a learned potential, on slabs that it relaxed and DFT didn't gives In2HfF6 (P-3m1) a mean surface energy of the equilibrium shape, from slabs that a learned potential relaxed and DFT didn't of 0.11 J/m², a share of the equilibrium shape on its main form of face, from slabs that a learned potential relaxed and DFT didn't of 56 %, a flatness of the equilibrium shape, from slabs that a learned potential relaxed and DFT didn't of 2.39, an elongation of the equilibrium shape, from slabs that a learned potential relaxed and DFT didn't of 1 and a sphericity of the equilibrium shape, from slabs that a learned potential relaxed and DFT didn't of 0.76.

r2SCAN+rVV10 gives Sc3C (R-3m, no. 166) a largest atomic moment of 0.66 μB, a magnetisation of 0.00 T, a size of the spin polarisation at Fermi level of 0.00 % and a lead of parallel spins over the best other order of -28 meV per magnetic atom.

DFT (r2SCAN) gives interstitial silicon in Hf3AlC2 MAX phase a binding energy of one added Si atom of 0.86 eV, a volume that one added Si atom takes up of 2.1 Å³ and a change of the cell's net moment with one Si atom added of 0.00 μB.

r2SCAN+rVV10 gives a (102) slab of AgCuIn2Te4 (I-4, no. 82) a surface energy of 0.46 J/m2.